When a Ta_V center in VW2GeSi5 (I4mm, #107) (1 in 4) is calculated with optB88-vdW, the electronic DOS in a window of about ±0.4 eV centered on the Fermi energy is 0.246 states/eV per atom.
We ran PBEsol+D3(BJ) on a B_O center in pyrite-type MgO2 (6.25% B) and found that its net spin magnetisation per cell is 1 μB and its max. atomic spin moment ms is 0.112 μB.
We ran r2SCAN+rVV10+SOC on a sheet of RuI3 (R-3, #148) (5 layers) and found that its electronic DOS in a window of about ±0.2 eV centered on the Fermi energy is 1.018 states/eV per atom.
When the (110) surface of BaSr3Cu2 (C2/m) (12.5 Å film) is calculated with PET-OMat-S (machine-learned potential), the specific surface energy is 0.44 J/m^2.
We ran GFN1-xTB (tight binding) on As substituting for Se (site 3 of 3) in a sheet of Pt3TeS2Se3 (1 in 9) and found that its calculated widest gap in the density of states around EF is 0.581 eV and its calculated energy separation between the highest filled and lowest empty states is 0.000 eV.
When a Sb_Ti center in Ba3HfTi2O9 (P-3m1, #164) (1 in 6) is calculated with DFT (PBEsol) (remark: doubtful: the moment doesn't fit the electron count, so bands are partly filled on this k-mesh), the net spin magnetisation per cell is 0.778 μB and the max. atomic spin moment ms is 0.127 μB.
When Zr3SnO8 (P-43m, #215) is calculated with Hartree-Fock, the average volume per atom is 11.3 Å³ per atom.
We ran DFT (PBEsol) on the (11-20) surface plane of FrNbF6 (R-3, #148) (4.1 Å film) and found that its ionisation energy is 9.31 eV.